HSE06 + SOC run on VFe4AlSi2 (#166), p-type carriers finished: Seebeck coefficient at 300 K (doping 1e+18 per cm³) = 569 μV/K, Seebeck coefficient at 300 K (doping 1e+19 per cm³) = 373 μV/K, Seebeck coefficient at 300 K (doping 1e+20 per cm³) = 194 μV/K, Seebeck coefficient at 300 K (doping 1e+21 per cm³) = 72 μV/K
DFT-r2SCAN run on Mg6PtAu2 (P-62m) finished: field gradient Vzz (Pt) = 5.25 ×10²¹ V/m², field gradient's asymmetry (Pt) = 0.00, field gradient Vzz (Au) = 3.44 ×10²¹ V/m², field gradient's asymmetry (Au) = 0.00, quadrupole coupling size (Au) = 45.5 MHz, highest NQR line (Au) = 22.8 MHz
r2SCAN+U run on Eu(H2SO4)2(HSO4)2 (#2) finished: mean field temperature = 0.68 K, Curie Weiss temperature = 0.68 K, magnon bandwidth = 0.10 meV
r2SCAN + SOC run on TiMn6Si6 (P6/mmm) finished: orbital moments (spins along c, Mn) = 0.021 μB, orbital moments (spins along a, Mn) = 0.015 μB
DFT-r2SCAN run on Sr6IrAu2 (Pnnm), 193Ir Mössbauer spectrum finished: quadrupole splitting (Ir) = 0.20 mm/s, field gradient Vzz (Ir) = 1.27 ×10²¹ V/m², field gradient's asymmetry (Ir) = 0.46
r2SCAN+rVV10 run on chalcopyrite MgGeP2(001) deposited on tetragonal SrO2(001) finished: interface dipole = 1.51 eV
r2SCAN shifted to the HSE06 gap run on Ag3IO6 (C2/m) finished: refractive index at 589 nm = 1.61
r2SCAN+U shifted to the HSE06 gap run on CaVSb2O8 (#65) finished: refractive index at long wavelengths = 2.06, electronic permittivity = 4.25, refractive index at 589 nm = 2.13, birefringence at long wavelengths = 0.171, birefringence at 589 nm = 0.197, onset of direct absorption at 1 per μm = 3.57 eV
r2SCAN with HSE06 band edges run on ZnTa2O6 (#60), Zn-site Mn (Mn_Zn), optimal growth conditions for forming the defect finished: formation energy with Fermi level in mid gap = -0.16 eV
r2SCAN with HSE06 band edges run on rhombohedral alite (Ca3SiO5), Si-site As (As_Si), Wyckoff site 3a, (x, y, z) = (0, 0, 0.44), atomic chemical potentials minimizing the defect formation energy (remark: further charges may be stable; The perfect crystal gains by a distortion that a defect or a carrier set off in another calculation, so it is probably unstable at 0 K, and these numbers are for the undistorted form) finished: formation energy with Fermi level in mid gap = 0.39 eV
r2SCAN+rVV10 run on HgI3 (#5) finished: field gradient Vzz (Hg) = 9.94 ×10²¹ V/m², field gradient's asymmetry (Hg) = 0.61, quadrupole coupling size (Hg) = 93.1 MHz, highest NQR line (Hg) = 49.4 MHz
DFT-r2SCAN run on Fe5IrSi2 (#115) finished: elastic constant (C66) = 20.2 GPa
r2SCAN + SOC run on Ti3Co4In (R-3m) finished: orbital moments (spins along c, In) = 0.003 μB, orbital moments (spins along a, In) = 0.002 μB
r2SCAN with HSE06 band edges run on BaAg2O2 (#141), Ag-on-Ba antisite (Ag_Ba), Δμ from equilibrium with the host's decomposition products (remark: further charges may be stable) finished: formation energy with Fermi level in mid gap = 0.42 eV
r2SCAN+U+rVV10 shifted to the HSE06 gap run on Rb2VI4Br2 (C2/m) finished: direct absorption at 589 nm = 9.1 per μm
r2SCAN+U+rVV10 run on Fe2OsCl8 (P-1) finished: nearest neighbours (Os–Cl) = 2.30 Å, nearest neighbours (Fe–Cl) = 2.33 Å
DFT-r2SCAN run on CaNiPt2 (#166) finished: Curie Weiss temperature = -15 K
DFT-r2SCAN run on Ni5Ir (#189), Ir-193 Moessbauer spectrometry finished: quadrupole splitting (Ir) = 0.04 mm/s
DFT-r2SCAN run on Ag14AuAl (#38), Au-197 Moessbauer spectrometry finished: quadrupole splitting (Au) = -0.39 mm/s, field gradient Vzz (Au) = -3.65 ×10²¹ V/m², field gradient's asymmetry (Au) = 0.03
DFT-r2SCAN run on La2Ir3Sn (R-3m) finished: quadrupole coupling size (Ir) = 300 MHz, highest NQR line (Ir) = 172 MHz
r2SCAN + SOC run on o-SiP finished: undoped Seebeck coefficient with scattering by density of states (600 K) = -541 μV/K
DFT-r2SCAN run on Mg2Ir (Cmcm), 193Ir Mössbauer spectrum finished: quadrupole splitting (Ir) = -2.95 mm/s, field gradient Vzz (Ir) = -19.1 ×10²¹ V/m², field gradient's asymmetry (Ir) = 0.06
DFT-r2SCAN run on Ba3LaIrO6 (R-3c), 193Ir Mössbauer spectrum finished: quadrupole splitting (Ir) = 0.84 mm/s, field gradient Vzz (Ir) = 5.46 ×10²¹ V/m², field gradient's asymmetry (Ir) = 0.00
DFT-r2SCAN run on BaSrIrO4 (#107), Ir-193 Moessbauer spectrometry finished: quadrupole splitting (Ir) = -2.25 mm/s, field gradient Vzz (Ir) = -14.6 ×10²¹ V/m², field gradient's asymmetry (Ir) = 0.00
DFT-r2SCAN run on Ba2RhPt3Ga4 (#115) finished: field gradient Vzz (Rh) = 2.69 ×10²¹ V/m²
r2SCAN + SOC run on Zr5Mn4Ir (P4/mmm) finished: magnetic anisotropy constant = 1.00 MJ/m³, magnetic anisotropy energy = 0.29 meV per magnetic atom
DFT-r2SCAN run on CrZn2Al8 (#12) finished: Curie temperature = 400 K, mean field temperature = 534 K, Curie Weiss temperature = 534 K, magnon bandwidth = 196 meV
DFT-r2SCAN run on RuIrGa2 (#123), Ir-193 Moessbauer spectrometry finished: quadrupole splitting (Ir) = -1.01 mm/s, field gradient Vzz (Ir) = -6.57 ×10²¹ V/m², field gradient's asymmetry (Ir) = 0.00
r2SCAN with HSE06 band edges run on Ba5Pt2O9 (#150), interstitial Ba (Ba_i), optimal growth conditions for forming the defect (remark: further charges may be stable) finished: formation energy with Fermi level at valence band top (charge +2) = 1.60 eV, formation energy with Fermi level at valence band top (charge +1) = 3.66 eV, formation energy with Fermi level at valence band top (charge 0) = 5.38 eV
DFT-r2SCAN run on MgHfPt2 (#225) finished: energy above hull = 14 meV/atom
DFT-r2SCAN run on IrZn (#187) finished: field gradient Vzz (Ir) = 2.20 ×10²¹ V/m², field gradient's asymmetry (Ir) = 0.00, quadrupole coupling size (Ir) = 43.5 MHz, highest NQR line (Ir) = 21.7 MHz
r2SCAN + SOC run on FeScIn2O6 (R3) finished: orbital moments (spins along [0.01 1 0.01], Fe) = 0.015 μB, orbital moments (spins along [1 0.51 −0.24], Fe) = 0.015 μB